r²SCAN+rVV10 predicts that the reaction Ru(tmm)(CO)3 → Ru(tmm)(CO)2* + CO (Ru(tmm)(CO)3 = tricarbonyl(trimethylenemethane)ruthenium) at a full inhibitor layer of (3-aminopropyl)triethoxysilane (bound by APTES + H* → SiC7H18NO2* + C2H6O; 1.4 per nm²), less one molecule per cell, on amorphous SiO2 with 4.1 OH per nm² (1.45 nm² cell) (remark: one patch of a glass that a learned potential made; the slab has a lower form) has a q_Bader of the reacting O atom at the transition state of -1.46 e, a q_Bader of the reacting Ru atom at the transition state of 0.85 e and a q_Bader of the reacting C atom at the transition state of 1.08 e.